MgCu4In (F-43m) by rMS-RPBEl => formation energy -0.14 eV per atom
LaNbS₄ (C2/c) by MS1 => formation energy -1.44 eV per atom
BiSb₃Te₄Br₄ (Cm) by r2SCAN+D4 (remark: doubtful: it includes the strain energy of another functional's geometry) => formation energy -0.50 eV per atom
Mg₄Cu₄AsP₃ (I4mm) by DFT-PBEsol => formation energy -0.43 eV per atom
AlGaTe₃ (P2₁/m) by r2SCAN+D3(BJ) => formation energy -0.35 eV per atom
Cs₄Au₂BiSb (Amm2) by DFT (LDA) => formation energy -0.52 eV per atom
CdPSeTe₂ (C2/m) by r2SCAN+D4 => formation energy -0.22 eV per atom
Sr2AuCoSi2 (P-4m2) by AM05 (remark: not the ground state; doubtful: it includes the strain energy of another functional's geometry) => formation energy -0.37 eV per atom
orthorhombic-II hafnium(IV) oxide by TM => formation energy -3.60 eV per atom [experiment: HfO2 (monoclinic, P21/c): formation enthalpy = -1144.7 kJ/mol (298 K)]
Zr₃PdPt₂Zn₃In₃ (Imm2) by hybrid DFT (HSE06) => formation energy -0.64 eV per atom
CsRbSe (F-43m) by DFT (r2SCAN) => formation energy -1.26 eV per atom
SrPbF4 (R-3m) by DFT (LDA) (remark: doubtful: it includes the strain energy of another functional's geometry) => formation energy -3.33 eV per atom